| compound | space group | case | method | remark | average electron effective mass [m0] |
|---|---|---|---|---|---|
| C16H12N8O2 | P-1 | - | r2SCAN+D3(BJ) | doubtful | 5.46 |
| AgCNSe | No. 58 | +2.4% biaxial strain parallel to (010), zero out-of-plane strain | GGA-PBEsol | - | 0.43 |